Calculated properties

TASK run on H interstitial close to the Si(110)/SiO₂ interface, 4.4 Å inside a-SiO₂ from interface 1, coordinated by 1 O (q = +1) or 1 Si (q = -1) (remark: one site in one model; one charge is only metastable; its rebonding leaves an atom further out short of a bond; the same calculation in HSE06 missed its lab check) finished: E(0/-1) − E_V, with E_V of Si = -0.87 eV
r2SCAN run on interstitial Si near the interface of HfO2/SiO2 on Si(001), 2.2 Å into the amorphous SiO2 from interface 2, the first interface of SiO2 with HfO2, bonded to 4 O at charge +2, bonded to 2 O at charge 0 (remark: one site in one model; one charge is only metastable; includes a wider rearrangement of the stack; the defect moves or rebonds away from this site; not converged with the cell's size; its depth differs with its charge; the same calculation in HSE06 missed its lab check) finished: E(+2/+1) − E_V, with E_V of Si = 0.97 eV